ZnK6Se4 in P63mc was studied in r²SCAN, where its electronic permittivity by r2SCAN equals 3.65.

PaErO4 in P4/mmm was studied in r²SCAN, where its electronic permittivity by r2SCAN equals 4.99.

HgAg2GeS4 in Pc was studied in r²SCAN, where its electronic permittivity by r2SCAN equals 7.35.

ScCuSrS3 in Cmcm was studied in r²SCAN, where its electronic permittivity by r2SCAN equals 6.82.

As4Se4 in P21/c was studied in r²SCAN, where its electronic permittivity by r2SCAN equals 7.94.

Within r²SCAN, ErRbS2 in R-3m is found to have an electronic permittivity by r2SCAN of 4.49.

Within r²SCAN, Ba4B11O20F in Cmc21 is found to have an electronic permittivity by r2SCAN of 2.68.

Within r²SCAN, AgNa3Se2 in Ibam is found to have an electronic permittivity by r2SCAN of 4.59.

Within r²SCAN, AlLiNa2P2 in Ibam is found to have an electronic permittivity by r2SCAN of 5.96.

Within r²SCAN, Sn3Li4O8 in P4132 is found to have an electronic permittivity by r2SCAN of 3.42.

Within r²SCAN, ScAuO2 in P63/mmc is found to have an electronic permittivity by r2SCAN of 6.61.

Within r²SCAN, Ag2MgGeTe4 in I-4 is found to have an electronic permittivity by r2SCAN of 9.85.

Sr3GeO5 in P4/ncc was studied in r²SCAN, where its electronic permittivity by r2SCAN equals 3.31.

Within r²SCAN, MoSBr in F-43m is found to have an electronic permittivity by r2SCAN of 7.72.

Within r²SCAN, SnTi8Ca7O24 in I-4m2 is found to have an electronic permittivity by r2SCAN of 5.95.

Mg2P2Se6 in R-3 was studied in r²SCAN, where its electronic permittivity by r2SCAN equals 6.39.

Within r²SCAN, Zn2SiO4 in I-42d is found to have an electronic permittivity by r2SCAN of 3.22.

Within r²SCAN, MoPb2O5 in C2/m is found to have an electronic permittivity by r2SCAN of 4.39.

Within r²SCAN, Sr2Sc2B4O11 in P-1 is found to have an electronic permittivity by r2SCAN of 3.17.

Within r²SCAN, GaMg2CuSe4 in Pmn21 is found to have an electronic permittivity by r2SCAN of 5.98.

Within r²SCAN, AgNa5Ge2S7 in C2/c is found to have an electronic permittivity by r2SCAN of 4.29.

orthorhombic ZnGeN2 was studied in r²SCAN, where its electronic permittivity by r2SCAN equals 5.49.

Within r²SCAN, monoclinic VLaO4 is found to have an electronic permittivity by r2SCAN of 4.20.

zircon-type ZrSiO4 was studied in r²SCAN, where its electronic permittivity by r2SCAN equals 3.88. Experimentally, it has an electronic permittivity of 3.84 (zircon, above 10^12 Hz).